tetragonal Ba1 La2 O5 Pt1 (P4/mbm), Zr on the La site (Zr$_{La}$)
functional: r2SCAN with HSE06 band edges
remark: further charges may be stable
emission width at 300 K (hole capture at charge -1): 0.67 eV

tetragonal O3 Sr1 Ti1 (P4mm), N on the O site (N$_{O}$), site 1b at 0.5 0.5 0.02
functional: r2SCAN with HSE06 band edges
remark: further charges may be stable; By its imaginary polar vibration the perfect crystal would distort at 0 K, and these numbers are for the undistorted form
emission width at 300 K (electron capture at charge 0): 0.66 eV

RbAgSe4 (P212121), N on Se's site, site 4a at 0.14 0.36 0.82
functional: r2SCAN+rVV10 with HSE06 band edges
emission width at 300 K (hole capture at charge -1): 0.38 eV

sulvanite Cu3VS4 (P-43m), interstitial S
functional: r2SCAN with HSE06 band edges
emission width at 300 K (hole capture at charge -1): 0.19 eV